Within r²SCAN+D3(BJ), ordered In0.6Ga0.4P0.4Sb0.6 in C2 (remark: doubtful) is found to have a one-third of the trace of the high-frequency dielectric tensor of 12.83 and an orientationally averaged refractive index in the long-wavelength limit of 3.582.
FrBe2BO3F2 in R32 (-2% biaxial strain in the (0001) plane) was studied in DD-r²SCANH, where its calculated electronic band gap equals 9.79 eV.
Within AM05, V4CuGa in Cmmm is found to have an electronic density of states near the Fermi level (within about 0.2 eV) of 1.378 states/eV per atom.
Ba2Cd2Au4ZnAg in C222 was studied in OFR2 (remark: doubtful: it includes the strain energy of another functional's geometry), where its E_f equals -0.48 eV per atom.
Ba4Ta2O9 in P6_3/m was studied in hybrid DFT (HSE06), where its calculated electronic band gap equals 5.60 eV.
Within SevenNet-l3i5 (machine-learned potential), TiNbAu in P4/nmm (at 8 GPa) is found to have an average volume per atom of 16.7 Å³/atom.
In3GaP3As in Cm (-2.4% biaxial strain in the (001) plane) was studied in DFT (PBEsol), where its strain energy equals 10.28 meV/atom and its mean in-plane normal stress in the tension-positive convention equals -2.842 GPa.
SrLaNb2O6 in I-42m was studied in hybrid DFT (HSE06) (remark: doubtful: it includes the strain energy of another functional's geometry), where its E_f equals -2.83 eV per atom.
Within PBEsol+DMFT, Nb6InBi in Pm-3 is found to have a calculated electronic band gap of 0.00 eV.
Within DFT (r2SCAN), InGa4AlNP5 in Cm is found to have an E_f of -0.47 eV per atom.
Within r²SCAN-L, W4TaN5 in P-6m2 is found to have an electronic density of states near the Fermi level (within about 0.2 eV) of 0.446 states/eV per atom.
Within DFT (PBEsol), CsLiCdO2 in P3m1 (remark: without LO-TO splitting) is found to have a maximum zone-center phonon frequency (no LO-TO splitting) of 488 cm⁻¹.
Within HSEsol, WPtAu in I4mm (on the lattice of WPtNi) is found to have an electronic density of states near the Fermi level (within about 0.2 eV) of 0.348 states/eV per atom and an avg. Fermi velocity vF of 7.835 10⁵ m/s.
Within DFT (LDA), ordered Cs0.5K0.5SbS0.5Se1.5 in P1 (-2.25% biaxial strain in the (001) plane) is found to have a calculated Eg^dir of 1.547 eV.
LiRhS2 in P-3m1 was studied in PET-MAD-S 1.6 (machine-learned potential), where its average volume per atom equals 15.7 Å³/atom.
Within DFT (PBEsol), Mg3Te2Cl2 in I2_13 is found to have an electron band mass of 0.70 m₀.
Within rev-vdW-DF2, Ba2SnPbO6 in Fm-3m (remark: doubtful: the cell and its end members may not have kept one structure) is found to have a mixing enthalpy with respect to Pm-3m BaSnO3 and Pm-3m BaPbO3 of 1.811 meV/atom.
Sc2In2Y3N7 in R3m was studied in DFT (PBEsol) (remark: doubtful), where its one-third of the trace of the high-frequency dielectric tensor equals 9.649, its Tr(κL)/3 at 300 K equals 7.886 W/(m K), its lattice thermal conductivity perpendicular to the c axis at 300 K equals 8.871 W/(m K), its lattice thermal conductivity in the c direction at 300 K equals 5.917 W/(m K), its average lattice thermal conductivity of the isotopically pure crystal at 300 K equals 7.889 W/(m K) and its orientationally averaged refractive index in the long-wavelength limit equals 3.106.
LaNiSb in P63/mmc was studied in r²SCAN+rVV10, where its average volume per atom equals 23.5 Å³/atom.
CoPdNi2N in P4/mmm was studied in MACE-MPA-0 (machine-learned potential), where its E_f equals 0.00 eV per atom.
Experiment gives unstrained PdO2 (rutile, P42/mnm) a density of 7.44 g/cm³ (powder, pycnometric). Within r²SCAN+D3(BJ), PdO2 (palladium dioxide) in P6_3mc (+1.5% biaxial strain in the (0001) plane) is found to have a unit-cell edge length a of 3.102 Å, a c-axis lattice parameter of 8.246 Å, a calculated density of 6.690 g/cm3, an average nearest-neighbor distance of 2.023 Å, a min. Pd–1NN distance of 2.023 Å and a longest Pd–neighbour distance in the first coordination sphere of 2.023 Å.
YSeCl in F-43m was studied in DFT (PBEsol), where its average volume per atom equals 24.8 Å³/atom.
Within DFT (r2SCAN), SrMgC4 in Cmmm is found to have a softest optical mode frequency at q = 0 (negative if unstable) of -164.1 cm⁻¹, a one-third of the trace of the high-frequency dielectric tensor of 3.427 and an orientationally averaged refractive index in the long-wavelength limit of 1.851.
Within PET-OMat-S (machine-learned potential), ordered Ga0.5Al0.5Sb0.75As0.25 in Pmm2 is found to have an incompressibility of 50 GPa.
TiZn in Pmma (on the lattice of TiAl) was studied in hybrid DFT (HSE06), where its electronic density of states near the Fermi level (within about 0.4 eV) equals 0.605 states/eV per atom.
Within optB86b-vdW, Hf2MoIn in P4/mmm is found to have an average volume per atom of 19.7 Å³/atom.
Ge5Si7 in P3m1 was studied in hybrid DFT (HSE06), where its calculated Eg^dir equals 1.575 eV.
Within MACE-MPA-0 (machine-learned potential), MnRh2Ga in Fm-3m (+0.75% uniaxial strain along [001]) (remark: without LO-TO splitting) is found to have a maximum zone-center phonon frequency (no LO-TO splitting) of 207 cm⁻¹.
ordered Mg0.4Cd0.6S0.4Se0.6 in R3m was studied in rVV10 (remark: doubtful: it includes the strain energy of another functional's geometry), where its E_f equals -0.92 eV per atom.
WMoIrCo in Pmmm (-1.2% biaxial strain in the (001) plane) was studied in PET-OMat-S (machine-learned potential) (remark: without LO-TO splitting), where its maximum zone-center phonon frequency (no LO-TO splitting) equals 220 cm⁻¹.
ZnSc2SeS3 in Cm was studied in r²SCAN+D3(BJ)-ATM (remark: doubtful: it includes the strain energy of another functional's geometry), where its E_f equals -1.59 eV per atom.
NaInS2 in I-42d was studied in DFT (r2SCAN), where its E_f equals -1.09 eV per atom.